DFT results

Hf3NiPd3As4 in Pm by r²SCAN => electronic density of states at the Fermi level N(E_F) 0.080 per eV per atom
monoclinic Au₄Ge₂Sr in C2/m by r²SCAN => electronic density of states at the Fermi level N(E_F) 0.20 per eV per atom
orthorhombic Sb₂Se₅Te in Cmcm by r2SCAN+rVV10 => electronic density of states at the Fermi level N(E_F) 0.16 per eV per atom
tetragonal CoNi₂Sb in P4/mmm by r²SCAN => electronic density of states at the Fermi level N(E_F) 0.31 per eV per atom
hexagonal BCoNb in P6̄2m by r²SCAN => electronic density of states at the Fermi level N(E_F) 0.34 per eV per atom
tetragonal CrGa₂MnPd₄ in P4/mmm by r²SCAN => electronic density of states at the Fermi level N(E_F) 0.35 per eV per atom
orthorhombic SSc₇ in Cmcm by r²SCAN => electronic density of states at the Fermi level N(E_F) 0.75 per eV per atom
Co3Sn2S2 in R-3m by r²SCAN => electronic density of states at the Fermi level N(E_F) 0.25 per eV per atom
tetragonal Ga₂TiV₅ in P4̄m2 by r²SCAN => electronic density of states at the Fermi level N(E_F) 0.91 per eV per atom
LaY3Cu4 in P4/mmm by r²SCAN => electronic density of states at the Fermi level N(E_F) 0.59 per eV per atom
rhombohedral Al₃Mg₂MnS₈ in R3̄m by r²SCAN => electronic density of states at the Fermi level N(E_F) 0.14 per eV per atom
Mg5Ir2Cu in Pbam by r²SCAN => electronic density of states at the Fermi level N(E_F) 0.37 per eV per atom
orthorhombic Ag₂Ba₃Sn₇ in Cmmm by r²SCAN => electronic density of states at the Fermi level N(E_F) 0.43 per eV per atom
orthorhombic LaSi₃Sr in Cmcm by r²SCAN => electronic density of states at the Fermi level N(E_F) 0.46 per eV per atom
monoclinic As₄Hf₂NiPd₃Ti in Pm by r²SCAN => electronic density of states at the Fermi level N(E_F) 0.14 per eV per atom
tetragonal Co₃TaTi₂ in P4/mmm by r²SCAN => electronic density of states at the Fermi level N(E_F) 0.62 per eV per atom
orthorhombic GaMn₂Pd₅ in Pbam by r²SCAN => electronic density of states at the Fermi level N(E_F) 0.23 per eV per atom
monoclinic LaMn₂Si₄Y in Pm by r²SCAN => electronic density of states at the Fermi level N(E_F) 0.43 per eV per atom
orthorhombic B₂FeMn in Pmn2₁ by r²SCAN => electronic density of states at the Fermi level N(E_F) 0.42 per eV per atom
tetragonal AlGe₇Sc₄ in I4̄m2 by r²SCAN => electronic density of states at the Fermi level N(E_F) 0.41 per eV per atom
orthorhombic Ca₆SbSe₄ in Cmcm by r2SCAN+rVV10 => electronic density of states at the Fermi level N(E_F) 0.035 per eV per atom
monoclinic GaGeTe₂Y₄ in P2/m by r2SCAN+rVV10 => electronic density of states at the Fermi level N(E_F) 0.51 per eV per atom
CaZn7Al5 in Imm2 by r²SCAN => electronic density of states at the Fermi level N(E_F) 0.29 per eV per atom
cubic Ir₃Mn in Pm3̄m by r²SCAN => electronic density of states at the Fermi level N(E_F) 0.95 per eV per atom